Computed values

Within PBEsol, cubic ammonium chloride in P$\bar{4}$3m is found to have a frequency of the highest optical mode at Γ in the computed cell of 3076 cm⁻¹.
Within r2SCAN+D3(BJ), monoclinic GaBiS in C2/m is found to have a frequency of the highest optical mode at Γ in the computed cell of 308.9 cm⁻¹.
monoclinic Ba$_{2}$Ag$_{2}$Cd$_{2}$S$_{5}$ in C2/m was studied in HSE06, where its frequency of the highest optical mode at Γ in the computed cell equals 301.9 cm⁻¹.
NiAu4 in I4/m was studied in EAM (force field), where its frequency of the highest optical mode at Γ in the computed cell equals 152.6 cm⁻¹.
Within r²SCAN, cubic ordered HgTe$_{0.75}$Se$_{0.25}$ in P$\bar{4}$3m is found to have a frequency of the highest optical mode at Γ in the computed cell of 145.4 cm⁻¹ and an alloy formation enthalpy from the F$\bar{4}$3m parent compounds HgTe and HgSe of 8.726 meV/atom.
Within MACE-MPA-0 (machine-learned potential), trigonal PdCuIn$_{2}$ in P$\bar{3}$m1 is found to have a frequency of the highest optical mode at Γ in the computed cell of 185.2 cm⁻¹.
triclinic ordered MgAu$_{2}$Se$_{1.5}$S$_{2.5}$ in P1 was studied in r²SCAN, where its frequency of the highest optical mode at Γ in the computed cell equals 358.3 cm⁻¹ and its alloy formation enthalpy from the I41/a parent compounds MgAu$_{2}$Se$_{4}$ and MgAu$_{2}$S$_{4}$ equals 2.576 meV/atom.
Within SevenNet-0 (machine-learned potential), tetragonal Mn$_{3}$PtP in P$\bar{4}$m2 (remark: doubtful: it relaxed to a cell whose proportions differ from the given one's by over 8%) is found to have a frequency of the highest optical mode at Γ in the computed cell of 474.9 cm⁻¹.
Within HSE06, cubic Ba$_{2}$ZrSnO$_{6}$ in Fm$\bar{3}$m is found to have a frequency of the highest optical mode at Γ in the computed cell of 789.8 cm⁻¹.
Within PET-OMAD-S (machine-learned potential), orthorhombic CaAgCuSi$_{2}$ in F222 is found to have a frequency of the highest optical mode at Γ in the computed cell of 437.9 cm⁻¹.
Within r2SCAN+D3(BJ), SrMgTi2O6 in Fm-3m is found to have a frequency of the highest optical mode at Γ in the computed cell of 904.8 cm⁻¹.
Within r2SCAN+rVV10, rhombohedral RuAlCl$_{6}$ in R$\bar{3}$m (+1% uniaxial strain along [0001]) (remark: not the ground state; doubtful: the run may have ended in a false, metastable or unconverged electronic or spin state) is found to have a frequency of the highest optical mode at Γ in the computed cell of 477.1 cm⁻¹.